| Formula | System | Functional | Remark | Core-level Ru 3d5/2 binding energy (from the Fermi level, calibrated to one measured line) [eV] | Core-level Ru 3d5/2 binding-energy shift (relative to the substrate's own line) [eV] | Initial-state part of the Ru 3d5/2 shift (relative to the substrate's own line) [eV] | Final-state (screening) part of the Ru 3d5/2 shift (relative to the substrate's own line) [eV] |
|---|---|---|---|---|---|---|---|
| Ru(0001)-p(2×2)-O (θ = 1/4, hcp sites) | surface Ru atom (bonded to 9 Ru, and to F of the adsorbate; 1.2 Å below the adsorbate-free surface's top heavy atom) beside intact adsorbed CF2, adsorbate coverage of 0.99 per nm² | r2SCAN ΔSCF on r2SCAN+rVV10 geometries | its lab check passed, but had no case like this; at best metastable, as a reacted form is lower | 279.56 | -0.43 | -0.36 | -0.07 |